Computed values

[LDA (VWN)] Ta2MnRu in P4/mmm, (110) slab, 6.5 Å film: magnetic moment = 0.00 μ_B/atom
[r2SCAN+SOC] CsCl-type RuSi in Pm-3m: electronic DOS in a window of about ±0.4 eV centered on the Fermi energy = 0.138 states/eV per atom
[RS-DDH] Li3AlGa2O6 in C2/m: calculated widest gap in the density of states around EF = 7.461 eV, calculated electronic gap between occupied and empty levels = 7.461 eV
[N12] HfRhNi2 in P4/mmm, Ir-on-Rh substitution (Ir_Rh), 1 in 8 (remark: doubtful: it includes the strain energy of another functional's geometry): energy of substitution = -0.05 eV
[DFT (LDA)] Sc5Au4In in P4/mmm, (101) slab, 13.2 Å film (remark: doubtful: it includes the strain energy of another functional's geometry): specific surface energy = 1.73 J/m^2
[r2SCAN+D3(BJ)] In2HfO5 in Cmcm, (001) surface, 16.1 Å film: E_vac − E_VBM = 6.34 eV
[r2SCAN+SOC] ScAgZn2 in F-43m, Pd-on-Ag substitution (Pd_Ag), 1 in 8: electronic DOS in a window of about ±0.4 eV centered on the Fermi energy = 0.415 states/eV per atom
[DFT-PBEsol] chalcopyrite CuAlS2, Ge-on-Cu substitution (Ge_Cu), 1 in 10 (remark: doubtful: the moment doesn't fit the electron count, so bands are partly filled on this k-mesh): total magnetic moment per cell = 0.852 μB, highest spin magnetic moment among all atomic sites = 0.166 μB
[DFT-PBEsol] Cs3TaO4 in I-42m (remark: without LO-TO splitting): top zone-centre optical mode = 818 1/cm
[PET-MAD-S 1.6 (machine-learned potential)] SrPb2Se3 in Immm: Debye temperature derived from elastic moduli = 211.0 K
[DFT-HSE06] SrPdRuGe2 in I-4m2, (100) slab, 8.4 Å film: E_vac − EF = 3.83 eV
[PET-MAD-S 1.6 (machine-learned potential)] TiNb15 in Pm-3m, neutral vacancy on the Nb sublattice (V_Nb) (site 4 of 4), 32-atom cell, Nb-rich: defect formation energy = 2.59 eV
[DFT-PBEsol] CsHg2InSe4 in I222, (100) slab, 13.7 Å film: specific surface energy = 0.34 J/m^2
[OFR2] Sc5SbBi4 in Immm: electronic DOS in a window of about ±0.4 eV centered on the Fermi energy = 0.196 states/eV per atom
[DFT-HSE06] ordered Mg0.5Cd0.5S, slab model of the (010) surface, about 13 Å thick: calculated electronic band gap = 2.23 eV
[optB88-vdW] BaIr2Sn2 in I4/mmm, (100) slab, 4.4 Å film: E_vac − EF = 3.52 eV